Simulation summary

Hg5SSeTe3 (R3m, no. 160), +2% uniaxial strain along [0001], other dimensions held by r²SCAN -> lowest Γ-point phonon frequency excluding acoustic modes (imaginary reported as negative) 14.51 1/cm
Ti4CoP (I422, no. 97) by GGA-PBEsol -> lowest Γ-point phonon frequency excluding acoustic modes (imaginary reported as negative) 98.80 1/cm
CdZn4S2Te3 (R3m, no. 160), +1.6% biaxial strain in the (10-10) plane, other dimensions held by GGA-PBEsol -> lowest Γ-point phonon frequency excluding acoustic modes (imaginary reported as negative) 28.89 1/cm
Li4ZnN2 (R-3m, no. 166) by GGA-PBEsol -> lowest Γ-point phonon frequency excluding acoustic modes (imaginary reported as negative) 206.9 1/cm, mean electronic dielectric constant ε∞ 5.574, directionally averaged long-wavelength refractive index 2.361, optical birefringence (extraordinary minus ordinary) 0.513
BeNbOsGa (F-43m, no. 216) by PET-MAD-S 1.6+D3(BJ) (machine-learned potential) -> lowest Γ-point phonon frequency excluding acoustic modes (imaginary reported as negative) 162.3 1/cm
Li2CsCl3 (Immm, no. 71), on the lattice of Li2TlCl3 by GGA-PBEsol -> lowest Γ-point phonon frequency excluding acoustic modes (imaginary reported as negative) 64.60 1/cm
WO3 (tungstia) (P2_1/c, no. 14) by r²SCAN -> lowest Γ-point phonon frequency excluding acoustic modes (imaginary reported as negative) 57.22 1/cm
L12 Ni3Ge by rVV10 -> lowest Γ-point phonon frequency excluding acoustic modes (imaginary reported as negative) 156.8 1/cm
Y5SbAs4 (Immm, no. 71) by GGA-PBEsol -> lowest Γ-point phonon frequency excluding acoustic modes (imaginary reported as negative) 66.10 1/cm
Li2MgZnAs2 (P-4m2, no. 115) by PET-OMAD-S (machine-learned potential) -> lowest Γ-point phonon frequency excluding acoustic modes (imaginary reported as negative) 92.64 1/cm
Ti3Mo3Ge2Si (P-62m, no. 189), +2% uniaxial strain along [0001], other dimensions held by GGA-PBEsol -> lowest Γ-point phonon frequency excluding acoustic modes (imaginary reported as negative) 122.2 1/cm
Sn2Pb3S3Se2 (R-3m, no. 166) by PET-MAD-S 1.6 (machine-learned potential) -> lowest Γ-point phonon frequency excluding acoustic modes (imaginary reported as negative) 23.56 1/cm